Calculations on a Ga atom (bonded to 4 O; 3.42 Å from the defect) at an O vacancy (charge 0; the missing O was bonded to 3 Ga; nearest metals Ga at 1.4 Å, Ga at 1.6 Å, Ga at 2.1 Å, Ga at 3.0 Å and Ga at 3.4 Å) in amorphous Ga2O3 with r2SCAN (remark: not checked against measurements; a learned potential made the glass; with the core hole its sign may differ) yield an initial-state contribution to the Ga 1s binding energy shift from the average over Ga atoms in the defect-free film of 0.30 eV and a Ga 1s binding energy shift in the initial-state approximation, relative to the same atom without the defect of 0.17 eV.
Calculations on the reaction Hf(NMe2)4 → Hf(NMe2)3* + NMe2* (Hf(NMe2)4 = tetrakis(dimethylamido)hafnium) at a full inhibitor layer of methanethiol (bound by MeSH → CH3S* + ½ H2; 6.1 per nm²) on pristine Cu(111) (surface cell area 1.48 nm², p = 10 Pa) with transition-state theory on r2SCAN+rVV10 (remark: not checked against measurements; a product has no bond to the surface, and might desorb; a surface atom is drawn up, over an unknown barrier; an unconfirmed saddle; other bonds change too; the product can fall back, so it assumes a further step that takes 1 s; with estimated vibrations) yield a log10 of the site-normalized net reaction rate in s⁻¹ at 150 °C, with competing channels neglected of -34.1, a log10 of the site-normalized net reaction rate in s⁻¹ at 250 °C, with competing channels neglected of -31.1 and a log10 of the site-normalized net reaction rate in s⁻¹ at 350 °C, with competing channels neglected of -29.0.
Calculations on an O atom (bonded to 1 In and 2 Ga; 3.08 Å from the defect) at interstitial H (charge -1; as H on metal; nearest metals Zn at 1.7 Å, In at 1.9 Å, Zn at 3.0 Å, Ga at 3.3 Å and Ga at 3.5 Å) in InGaZnO<sub>4</sub> (amorphous, low density, 5.53 g/cm³) with LAK on r2SCAN geometries (remark: such values missed their lab check; a learned potential made the glass; usually not the lowest form at this charge) yield a ¹⁷O NMR quadrupolar coupling parameter C_Q of -4.44 MHz.
Calculations on the dissociation of aqueous [Zn(C<sub>4</sub>H<sub>4</sub>O<sub>6</sub>)(H<sub>2</sub>O)<sub>5</sub>] into [Zn(C<sub>4</sub>H<sub>4</sub>O<sub>6</sub>)(OH)(H<sub>2</sub>O)<sub>3</sub>]⁻, H⁺ and H<sub>2</sub>O (ligand, in any protonation state: L-tartrate) with r2SCAN-D4/SMD//B3LYP-D4 with no outer waters and a literature proton hydration energy (remark: the same calculation in ωB97M-V/SMD missed its lab check; the method's mean absolute error on like measurements is 4.0 log units) yield a pKa value at 25 °C of 12.4.
With HSE06 on r2SCAN+rVV10 geometries, we obtain for polar orthorhombic (Pca21) HfO2 with Ba on 6.25% of the cation sites and compensating vacancies on 3.12% of the O sites (stress-free, one quasi-random Hf30Ba2O62 cell, uniform polarization reversal with oxygen crossing the cation planes, through Pbcm) a computed VBM–CBM gap (at the transition state) of 5.13 eV.
With rev-vdW-DF2, we obtain for loss of one O atom from adsorbed MoOCl to the surface, forming MoCl* and O*, on Si-terminated MoSi<sub>2</sub>(112) in the tetragonal phase (remark: this method missed its lab check) an energy barrier for the surface reaction from the adsorbed initial state of 1.03 eV.
Calculations on an isolated neutral P–Lu atom pair (lowest-lying state found, measured from the free-atom dissociation limit) with scalar-relativistic MP2 (remark: not checked against measurements; less sure, as one determinant describes the pair poorly) yield a pair potential V(r) at r = 1.4 Å of 19.35 eV.
With r2SCAN on r2SCAN+rVV10 geometries, we obtain for a surface Co atom (bonded to 9 Co, and to C and Pt of the adsorbate; 0.2 Å above the adsorbate-free surface's top heavy atom; one of 2 alike) beside reacted Pt(MeCp)Me3 (split into C7H10Pt (on Co) and 2 × CH3 (on Co)) on bare Co(0001) surface (θ = 1.19 nm⁻²) (remark: other products may be lower) a Bader atomic charge q(Co) in the electronic ground state of 0.13 e, a Bader charge of Co with the core hole (hole charge included) of 0.02 e, a ground-state spin moment on the cobalt atom of 1.69 μ_B, an on-site spin magnetic moment μ<sub>s</sub> of Co (XPS final state, with core hole) of 0.37 μ_B and a difference between the highest and lowest initial-state Co 2p3/2 shifts of like atoms of 0.09 eV.
Calculations on dissociation of adsorbed Si<sub>2</sub>H<sub>6</sub> into 2 adsorbed SiH<sub>3</sub> on Mo(110) at a Si precoverage of 10.7 nm⁻² (in-plane cell area 1.12 nm²) with r2SCAN+rVV10//rev-vdW-DF2 (remark: the same calculation in rev-vdW-DF2 missed its lab check on clean surfaces' barriers) yield an energy barrier for the surface reaction from the adsorbed initial state of 0.65 eV, a reverse barrier height, E<sub>b</sub>,rev, from products at infinite separation on the surface of 2.18 eV and a transition-state level on the energy profile, with the gas-phase reactant as zero of 0.25 eV.
Calculations on the gas-phase dissociative electron attachment e⁻ + SiH3(OEt) → SiH3 + OEt⁻ with CCSD(T)//ωB97X-D3(BJ) (remark: not checked against measurements) yield a thermochemical threshold E<sub>th</sub>(0 K) of 3.08 eV.
Calculations on single Cr atom on suspended single-layer 1T-PtS<sub>2</sub> with one V_S in the top face with r2SCAN+rVV10 (remark: not checked against measurements; from below, a trap on the path costs more to leave; assumes that the spin changes freely) yield a top-to-bottom penetration barrier (E<sub>b</sub>) from the as-landed adsorbed state of 2.12 eV and an E<sub>b</sub>(bottom→top) through the sheet, referenced to the landing site of 1.84 eV.
With ωB97X-D3(BJ), we obtain for gaseous RhCp(cod)⁺ (doublet, cation of: (1,5-cyclooctadiene)(cyclopentadienyl)rhodium) a minimum center–ligand bond length r(Rh–C) of 2.183 Å, a center-to-ligand d<sub>max</sub>(Rh–C) of 2.242 Å and a Cp-Rh-cod angle of 164 degrees.